Calculations on titanium(IV) oxide (space group Pbcn) with HSE06 yield an electronic permittivity of 5.98, a lowest optical vibration at Γ of 42 cm⁻¹ and a highest vibration at Γ, with the longitudinal shift of 844 cm⁻¹. Measurements on TiO2 (rutile, P42/mnm) find an electronic permittivity of 7 (single crystal, direction not clearly stated).
Calculations on BiScS₃ (space group Pnma) with r2SCAN yield an electronic permittivity of 9.75, a lowest optical vibration at Γ of 28 cm⁻¹ and a highest vibration at Γ, with the longitudinal shift of 367 cm⁻¹.
With r²SCANh, we obtain for AlRe3O12 (space group R3m) an electronic permittivity of 2.56, a lowest optical vibration at Γ of -26 cm⁻¹ and a highest vibration at Γ, with the longitudinal shift of 1067 cm⁻¹.
Calculations on Ti₃Sn₂O₁₀ (space group Cmm2) with HSE06 yield an electronic permittivity of 5.02, a lowest optical vibration at Γ of -78 cm⁻¹ and a highest vibration at Γ, with the longitudinal shift of 809 cm⁻¹.